Calculated properties

When tetragonal AlRh2Ta (P4/mmm) is calculated with r2SCAN meta-GGA (remark: metallic, and in good metals electrons carry most of the heat), the B/G is 2.01, the longitudinal elastic wave velocity (vl) is 5.75 km/s, the vt is 3.15 km/s, the mean sound velocity vm is 3.51 km/s, the ΘD is 429 K and the lower limit of lattice thermal conductivity is 1.1 W/(m·K).